Calculated properties

LAK on r2SCAN geometries run on a-InGaZnO (In:Ga:Zn = 1:2:1), O atom (bonded to 2 Ga and 1 Zn; 2.80 Å from the defect) at an O vacancy holding two H (charge +2; as one H on metal and a hydroxyl; the missing O was bonded to 2 In, 1 Ga and 1 Zn; nearest metals Zn at 2.0 Å, In at 2.2 Å, In at 2.3 Å, Ga at 2.5 Å and In at 3.4 Å) (remark: such values missed their lab check; a learned potential made the glass) finished: quadrupole coupling C_Q of ¹⁷O = 6.10 MHz
HSE06 on r2SCAN geometries run on a-InGaZnO (In:Ga:Zn = 2:3:1), O atom (bonded to 2 In and 1 Ga; 3.74 Å from the defect) at an O vacancy (charge +2; the missing O was bonded to 4 In; nearest metals In at 2.0 Å, In at 2.3 Å, In at 2.3 Å, In at 2.4 Å and Ga at 3.8 Å) (remark: such values missed their lab check; a learned potential made the glass; includes a lasting rearrangement of the glass) finished: quadrupole coupling C_Q of ¹⁷O = 6.25 MHz
LAK on r2SCAN geometries run on amorphous In-Ga-Zn oxide (In:Ga:Zn = 1:4:1), O atom (bonded to 1 In and 2 Ga at 1.86 to 2.14 Å), defect-free, quenched sample 6 (remark: such values missed their lab check; a learned potential made the glass) finished: quadrupole coupling C_Q of ¹⁷O = 5.34 MHz
DFT (r2SCAN) run on am-InGaZnO4, O atom (bonded to 1 Ga and 2 Zn; to 1 In, 1 Ga and 2 Zn without the defect; 2.77 Å from the defect) at interstitial H (charge +1; as a hydroxyl; nearest metals Ga at 2.5 Å, Ga at 2.5 Å, In at 2.8 Å, In at 2.8 Å and Ga at 3.2 Å) (remark: such values missed their lab check; a learned potential made the glass; includes a lasting rearrangement of the glass) finished: quadrupole coupling C_Q of ¹⁷O = -3.73 MHz, field-gradient asymmetry η = 0.52
DFT (r2SCAN) run on a-InGaZnO (In:Ga:Zn = 5:1:6), O atom (bonded to 4 In; to 3 In without the defect; 3.64 Å from the defect) at interstitial H (charge +1; as a hydroxyl; nearest metals In at 2.6 Å, In at 2.7 Å, In at 2.7 Å, Zn at 2.9 Å and Ga at 2.9 Å) (remark: such values missed their lab check; a learned potential made the glass; includes a lasting rearrangement of the glass; the sign means little, as η is near 1) finished: quadrupole coupling C_Q of ¹⁷O = 2.47 MHz, field-gradient asymmetry η = 0.99
LAK on r2SCAN geometries run on amorphous InGaO_x (In/Ga = 1/5), O atom (bonded to 3 Ga at 1.86 to 1.96 Å) (the lower in coupling of 2 such), melt-quench model no. 7, without defects (remark: such values missed their lab check; a learned potential made the glass) finished: quadrupole coupling C_Q of ¹⁷O = 4.80 MHz
LAK on r2SCAN geometries run on amorphous GaZnO_x (Ga/Zn = 2/1), O atom (bonded to 2 Ga and 1 Zn at 1.82 to 1.89 Å), melt-quench model no. 5, without defects (remark: such values missed their lab check; a learned potential made the glass) finished: quadrupole coupling C_Q of ¹⁷O = 4.90 MHz
LAK on r2SCAN geometries run on amorphous InZnO_x (In/Zn = 5/1), O atom (bonded to 4 In; 2.70 Å from the defect) at interstitial H (charge -1; as H on metal; nearest metals In at 1.8 Å, In at 2.2 Å, In at 2.8 Å, In at 3.0 Å and In at 3.3 Å) (remark: such values missed their lab check; a learned potential made the glass; the structure isn't a minimum in HSE06; usually not the lowest form at this charge) finished: quadrupole coupling C_Q of ¹⁷O = 1.73 MHz
HSE06 on r2SCAN geometries run on a-InGaZnO (In:Ga:Zn = 3:2:1), O atom (bonded to 1 Ga and 3 Zn; 3.53 Å from the defect) at interstitial H (charge +1; as a hydroxyl; nearest metals Zn at 2.3 Å, In at 2.4 Å, In at 2.6 Å, In at 2.7 Å and In at 3.5 Å) (remark: such values missed their lab check; a learned potential made the glass) finished: quadrupole coupling C_Q of ¹⁷O = 4.28 MHz
r2SCAN with semicore states run on amorphous In-Ga-Zn oxide (In:Ga:Zn = 10:1:1), O atom (bonded to 4 In at 2.09 to 2.35 Å), defect-free, quenched sample 6 (remark: such values missed their lab check; a learned potential made the glass) finished: quadrupole coupling C_Q of ¹⁷O = -2.87 MHz
DFT (r2SCAN) run on amorphous GaZnO_x (Ga/Zn = 5/1), O atom (bonded to 2 Ga and 1 Zn; 3.83 Å from the defect) at interstitial H (charge -1; as H on metal; nearest metals Zn at 1.7 Å, Ga at 1.7 Å, Zn at 2.8 Å, Ga at 3.1 Å and Ga at 3.1 Å) (remark: such values missed their lab check; a learned potential made the glass; usually not the lowest form at this charge) finished: quadrupole coupling C_Q of ¹⁷O = 5.84 MHz, field-gradient asymmetry η = 0.58
HSE06 on r2SCAN geometries run on amorphous GaZnO_x (Ga/Zn = 1/2), O atom (bonded to 1 Ga and 3 Zn; 3.93 Å from the defect) at an O vacancy holding two H (charge +2; as one H on metal and a hydroxyl; the missing O was bonded to 1 Ga and 3 Zn; nearest metals Zn at 1.7 Å, Zn at 2.0 Å, Zn at 2.9 Å, Ga at 3.0 Å and Zn at 3.1 Å) (remark: such values missed their lab check; a learned potential made the glass; includes a lasting rearrangement of the glass) finished: quadrupole coupling C_Q of ¹⁷O = -3.06 MHz
LAK on r2SCAN geometries run on amorphous InZnO_x (In/Zn = 1/2), O atom (bonded to 3 In and 2 Zn at 2.15 to 2.53 Å), melt-quench model no. 7, without defects (remark: such values missed their lab check; a learned potential made the glass) finished: quadrupole coupling C_Q of ¹⁷O = -1.53 MHz
DFT (r2SCAN) run on amorphous InZnO_x (In/Zn = 2/1), O atom (bonded to 4 In; 3.33 Å from the defect) at interstitial H (charge +1; as a hydroxyl; nearest metals Zn at 2.4 Å, In at 2.6 Å, In at 2.8 Å, In at 2.9 Å and In at 3.0 Å) (remark: such values missed their lab check; a learned potential made the glass; the structure isn't a minimum in HSE06) finished: quadrupole coupling C_Q of ¹⁷O = 2.82 MHz, field-gradient asymmetry η = 0.50
HSE06 on r2SCAN geometries run on amorphous In-Ga oxide (In:Ga = 2:1), O atom (bonded to 1 In and 2 Ga; 2.86 Å from the defect) at an O vacancy (charge 0; the missing O was bonded to 2 In and 1 Ga; nearest metals In at 1.6 Å, Ga at 1.7 Å, In at 2.6 Å, In at 3.3 Å and In at 3.6 Å) (remark: such values missed their lab check; a learned potential made the glass) finished: quadrupole coupling C_Q of ¹⁷O = 5.45 MHz
LAK on r2SCAN geometries run on a-InGaZnO (In:Ga:Zn = 3:1:1), O atom (bonded to 4 In at 2.12 to 2.37 Å), melt-quench model no. 7, without defects (remark: such values missed their lab check; a learned potential made the glass) finished: quadrupole coupling C_Q of ¹⁷O = -2.08 MHz